* gas-phase reaction Si(CH3)2(N(CH3)2)2 + cyclo[NHSiH2NHSiH2] → Si(CH3)2(N(CH3)2)(NHSiH2NHSiH2N(CH3)2), second reactant: a molecular model of a silazane ring of two Si; surface modeled: silicon nitride: ωB97X-D3(BJ) (remark: a structure keeps a stray imaginary mode) second reactant's reacting Si–N bond length 1.73 Å, Mayer bond order of the second reactant's reacting silicon–nitrogen bond 1.05, Hirshfeld partial charge on Si at the reaction site of the second reactant 0.42 e
* first transition state (TS1) for breaking the Si-N bond of the Si3N4 model cluster Si(OH)3-NH2 with H3PO4 in water, 2 further explicit waters, etchant at 1 mol/L, associative path; at this point: Si-O forms: B3LYP-D4/C-PCM Si(central)–N(leaving) bond length 1.843 Å, unsigned wavenumber of the imaginary mode 55 cm-1, forming Si–O bond distance 2.728 Å, angle between the forming bond and the leaving-group bond 171 °
* transition state 1 of the Si(CH3)2(NH2)-NHSiH3 + OH⁻ reaction in water (Si–N scission, cluster model of SiCN), 3 further explicit waters, etchant at 1 mol/L, associative path; at this point: Si-O forms: B3LYP-D4/C-PCM Si(central)–N(leaving) bond length 1.756 Å, unsigned wavenumber of the imaginary mode 130 cm-1, forming Si–O bond distance 2.256 Å, angle between the forming bond and the leaving-group bond 80 °
* fifth transition state in the aqueous cleavage of the Si-N bond of Si(NHSiH3)2(OH)-NHSiH3 (a cluster model of silicon nitride) by HF with H3PO4, 3 further explicit waters, etchant at 1 mol/L, its parts already together, associative path; at this point: Si-N breaks: B3LYP-D4/C-PCM Si(central)–N(leaving) bond length 2.574 Å, unsigned wavenumber of the imaginary mode 103 cm-1
* first intermediate in the aqueous cleavage of the Si-N bond of Si(NHSiH3)3-NH2 (a cluster model of silicon nitride) by HF with H3PO4, 3 further explicit waters, etchant at 1 mol/L, its parts already together, associative path; at this point: adduct: B3LYP-D4/C-PCM Si(central)–N(leaving) bond length 2.078 Å, d(Si–O) of the new bond 1.813 Å, angle θ between the newly formed bond and the bond to the leaving group (LG) 176 °
* the reactant complex of the gas-phase ligand exchange Cu(Me-amd) + SiH2Cl2 → CuCl + SiH2ClN(C(CH3)(NCH3))(CH3), singlet; Me-amd: N,N'-dimethylacetamidinate: ωB97X-D3(BJ) Si–N distance (bond formed in the reaction) 3.53 Å, Si–N Mayer BO (bond made in the reaction) 0.06
* the first transition state in the aqueous cleavage of the Si-N bond of Si(OH)2-NH in the ring Si(OH)2NH(SiH2NH)2 (a cluster model of silicon nitride) by H3PO4, 3 further explicit waters, etchant at 1 mol/L, associative path; at this point: Si-O forms: B3LYP-D4/C-PCM Si(central)–N(leaving) bond length 1.710 Å, unsigned wavenumber of the imaginary mode 55 cm-1, forming Si–O bond distance 2.517 Å, angle between the forming bond and the leaving-group bond 84 °
* second transition structure along the aqueous pathway for H3PO4-facilitated Si–N scission by water in silicon nitride modeled as a Si(NH2)2(OH)-NHSiH3 cluster, 3 further explicit waters, etchant at 1 mol/L, associative path; at this point: 2 H transfers: B3LYP-D4/C-PCM Si(central)–N(leaving) bond length 1.749 Å, unsigned wavenumber of the imaginary mode 616 cm-1
* first intermediate (IM1) in the aqueous reaction of the H2F3⁻ ion with SiF3-N(SiH3)2 (silicon nitride cluster model, Si-N cleavage), 3 further explicit waters, etchant at 1 mol/L, associative path; at this point: adduct: B3LYP-D4/C-PCM Si(central)–N(leaving) bond length 1.731 Å
* first intermediate (IM1) in the aqueous reaction of the NH2O⁻ ion with SiF3-N(SiH3)2 (silicon nitride cluster model, Si-N cleavage), 3 further explicit waters, etchant at 1 mol/L, associative path; at this point: adduct: B3LYP-D4/C-PCM Si(central)–N(leaving) bond length 1.727 Å
* third intermediate in the aqueous cleavage of the Si-N bond of Si(NH2)2F-NHSiH3 (a cluster model of silicon nitride) by F⁻, 6 further explicit waters, etchant at 1 mol/L, associative path; at this point: adduct: B3LYP-D4/C-PCM Si(central)–N(leaving) bond length 1.738 Å, d(Si–O) of the new bond 1.672 Å, angle θ between the newly formed bond and the bond to the leaving group (LG) 119 °
* third intermediate in the aqueous cleavage of the Si-N bond of Si(NH2)2F-NHSiH3 (a cluster model of silicon nitride) by water (helped by F⁻), 3 further explicit waters, etchant at 1 mol/L, associative path; at this point: adduct: B3LYP-D4/C-PCM Si(central)–N(leaving) bond length 2.053 Å, d(Si–O) of the new bond 1.592 Å, angle θ between the newly formed bond and the bond to the leaving group (LG) 90 °